compound; symmetry; functional; remark; magnetic moment [μB/atom]
MnCo7; Im-3m; r²SCAN; -; 2.12
InGaTeO6; P321; HSE06; -; 0.00
Sn11GeSe24; P-3m1; r²SCAN; -; 0.00
AlPS4; P-42c; r2SCAN+rVV10; -; 0.00
TaNiGe; Pnma; r²SCAN; -; 0.00
MgAl2Zr6N9; R3m; r²SCAN; -; 0.00
NbSbO4; Pna21; HSE06; -; 0.00
FeTa2O6; P42/mnm; r2SCAN+U; -; 0.00
ordered RuGe0.75Si0.25; R3; r²SCAN; -; 0.00
Sr4Sb2Se; Cc; r2SCAN+rVV10; -; 0.00
Ca3Mg2Cu2As4; P-3m1; r²SCAN; -; 0.00
GdFeNi2; R-3m; r²SCAN; -; 0.99
La5Ir3; I-4; r²SCAN; -; 0.00
Li2AuSn; F-43m; r²SCAN; -; 0.00
Cs2FeO4; Pnma; r2SCAN+U; the magnetic order is undecided; 0.29
β-CuSCN; R3m; HSE06; -; 0.00
Ir7Pt9BeSi7; R3m; r²SCAN; -; 0.00
Th4TiGe4MoN14; P-4; HSE06; -; 0.00
RbTaS2; P63/mmc; r2SCAN+rVV10; -; 0.00
SbAsSe3; P21/c; r2SCAN+rVV10; -; 0.00
ordered Ta0.75Nb0.25Te2; P-3m1; r2SCAN+D4; the magnetic order is undecided; 0.02
Ga7Ti2V7O32; P1; r²SCAN; -; 0.00
PoTe; P-3m1; r2SCAN+rVV10; -; 0.00
Na2MgGeTe4; I-4; r²SCAN; -; 0.00